First-principles data

According to r2SCAN meta-GGA, Li₄MoO₅ (lithium molybdenum oxide) [No. 2] has an energy gain on self-trapping of an excess electron of 0.68 eV, an energy of the self-trapped electron level below the conduction band edge of 1.65 eV and a depth of the self-trapped electron level on Mo of 1.65 eV. According to r2SCAN+rVV10, La₂O₂Te (105) [No. 139] has a surface energy σ of 0.93 J/m2. According to DD-r2SCANH with spin-orbit coupling, PbOF [No. 13] has an excess of the smallest direct bandgap over the fundamental bandgap at the DD-r2SCANH level of 0.00 eV. According to RPBE, the Cu/Ru(0001) surface (T = 230 °C, p = 3 Pa) has a lowest second-layer exchange energy of 1.46 eV and an Ea(O + H) of 1.18 eV. At the r2SCAN+rVV10 level, cubic antiperovskite Sr₃AsN (110) (a different cut) (remark: may be polar) shows a surface energy σ of 1.42 J/m2. According to r2SCAN meta-GGA, zinc-blende BeS [No. 216] has an enthalpy of formation of -1.22 eV atom⁻¹. In experiments on it, the formation enthalpy is -1.22 eV/atom (sphalerite, powder). According to GGA-PBE, BaTc₄Si₂ (barium technetium silicide) [No. 65] has a V/N of 19.2 Å³/atom. According to r2SCAN, AlN–GaN alloy (4% GaN) doped with Mg to 10^16.1 cm⁻³ and grown at 1100 °C, anion share 1 and a hydrogen partial pressure of 10^0 bar (remark: hydrogen from H2 or its compound with the anion, whichever gives it the lower chemical potential) has an EF at 300 K of 0.277 eV and an acceptor ionisation energy of 0.305 eV.